{"compound": "GaCrSe3", "space_group": "Pnma", "method": "DFT-r2SCAN", "K0 [GPa]": 36}
{"compound": "pseudobrookite ferric titanate", "method": "DFT-r2SCAN", "K0 [GPa]": 188}
{"compound": "orthorhombic ThIr", "space_group": "Cmcm", "method": "r2SCAN, from the Fermi surface", "average plasma frequency ωp [eV]": 5.66}
{"compound": "monoclinic ScV3O9", "space_group": "C2/c", "method": "r2SCAN+U", "average volume per atom [A^3/atom]": 16.5}
{"compound": "monoclinic GdP5", "space_group": "P21/m", "method": "DFT-r2SCAN", "maximum atomic magnetic moment μ_max [Bohr magnetons]": 7.04, "Js [T]": 0.00, "ferromagnetic stabilization energy relative to the lowest competing magnetic order [meV per magnetic atom]": -2}
{"compound": "Cu3Au-type Mn3Ge(111)", "method": "DFT-r2SCAN", "H adsorption energy (r2SCAN) [eV]": -0.72, "S adsorption energy (r2SCAN) [eV]": -2.17, "E_ads(H) − E_ads(S) (r2SCAN) [eV]": 1.45}
{"compound": "ZnIn2SnP4", "space_group": "I-4", "method": "DFT-r2SCAN", "average volume per atom [A^3/atom]": 24.1}
{"compound": "monoclinic Nb2Te2Se", "space_group": "C2/m", "method": "DFT-r2SCAN", "total magnetic moment per atom [Bohr magnetons per atom]": 0.00}
{"compound": "Bi6O8S", "space_group": "R-3", "method": "DFT-HSE06", "calculated smallest direct band-gap energy Eg,dir [eV]": 3.22, "calculated energy gap including spin-orbit interaction [eV]": 2.70, "calculated density [g/cm^3]": 8.11}
{"compound": "hexagonal delafossite YCuO2(10-10)", "method": "the study of adsorption in HSE06+D4 (starting from r2SCAN's structures)", "HSE06-D4 adsorption energy of CO [eV]": -0.39}
{"compound": "orthorhombic calcium magnesium silicide(001)", "space_group": "Pnma", "method": "DFT-PBEsol", "specific surface energy [J/m²]": 0.96}
{"compound": "orthorhombic HgCdTeS", "space_group": "Pna21", "system": "neutral vacant Cd site (Vac_Cd)", "method": "r2SCAN+rVV10", "total magnetic moment change ΔM upon vacancy formation [Bohr magnetons]": 0.00}